{"compound": "R3m InGaZnO4 with 25% of the Zn atoms replaced by Y (3.1×10²¹ cm⁻³)", "system": "crystal with Ga and Zn in separate layers, periodic array of neutral dopants, at the undoped r2SCAN lattice, site symmetry 3m", "method": "DFT-r2SCAN", "remark": "not checked against measurements", "average distance from Y to its nearest neighbors [Å]": 2.120, "shortest Y nearest-neighbor distance [Å]": 2.115, "longest Y nearest-neighbor bond length [Å]": 2.122, "displacement of the Y atom from its ideal lattice site [Å]": 0.01, "mean nearest-neighbour distance at the substitution site in the pristine host [Å]": 1.987}
{"compound": "InGaZnO4 (R3m) with Y on 25% of the In sites (3.1×10²¹ cm⁻³)", "system": "crystal with Ga and Zn in separate layers, periodic array of neutral dopants, at the undoped r2SCAN lattice, site symmetry 3m", "method": "DFT-r2SCAN", "remark": "not checked against measurements", "average distance from Y to its nearest neighbors [Å]": 2.257, "shortest Y nearest-neighbor distance [Å]": 2.240, "longest Y nearest-neighbor bond length [Å]": 2.275, "displacement of the Y atom from its ideal lattice site [Å]": 0.12, "mean nearest-neighbour distance at the substitution site in the pristine host [Å]": 2.188}
{"compound": "R3m InGaZnO4 with 25% of the Ga atoms replaced by Y (3.1×10²¹ cm⁻³)", "system": "crystal with Ga and Zn in separate layers, periodic array of neutral dopants, at the undoped r2SCAN lattice, site symmetry 3m", "method": "DFT-r2SCAN", "remark": "not checked against measurements", "average distance from Y to its nearest neighbors [Å]": 2.115, "shortest Y nearest-neighbor distance [Å]": 2.077, "longest Y nearest-neighbor bond length [Å]": 2.182, "displacement of the Y atom from its ideal lattice site [Å]": 0.08, "mean nearest-neighbour distance at the substitution site in the pristine host [Å]": 1.932}